First-principles data

compound	space group	method	result
LaInN2	Pna21	HSEsol	calculated minimum direct band gap 2.49 eV; calculated band gap including spin-orbit coupling 2.28 eV; density 6.54 g/cm3; signed distance to the hull of all other phases (positive above) 36 meV/atom
GdAl	Pbcm	DFT-r2SCAN	enthalpy of formation -0.4 eV atom⁻¹